Computed values

At the r2SCAN level, TiRhPtPd (#2) shows a B_0 of 237 GPa. According to PET-OMat-S (machine-learned potential), Y2Co2In (#127) has a B_0 of 77 GPa. At the PBEsol level, La2AgF8 (C2/m) shows a B_0 of 37 GPa. According to PET-OMat-S (machine-learned potential), Ca2Pd3 (#64) has a B_0 of 68 GPa. At the r2SCAN level, LaMnAl3 (#221) shows a B_0 of 91 GPa. At the PBEsol level, CdHgZn2Se4 (#6) shows a B_0 of 56 GPa. At the r2SCAN level, Ag3AlGa2S6 (P31m) shows a B_0 of 80 GPa. According to PBEsol, La3AlS6 (#146) has a B_0 of 60 GPa.